First-principles data

| formula | space group | system | theory | remark | mean electron effective mass [electron masses] |
|---|---|---|---|---|---|
| Zn$_3$SeTe$_2$ | Imm2 | - | PBEsol | - | 0.08 |
| Cd$_6$Zn$_3$HgSe$_2$Te$_8$ | C2 | - | r2SCAN | - | 0.08 |
| BaSrTi$_2$O$_6$ | Fm-3m | - | r2SCAN | - | 0.61 |
| Mo$_3$Se$_5$Te | Cm | - | rev-vdW-DF2 | doubtful | 0.63 |
| NaLaHfZrO6 | Cm | - | r2SCAN | - | 0.98 |
| MgCdAlIn3S8 | R3m | - | r2SCAN | - | 0.45 |
| V2MoO8 | Cm | sheet, 2 layers | LDA | - | 1.00 |
| Mg$_3$ZnCd$_4$S$_8$ | Pm | - | LDA | - | 0.17 |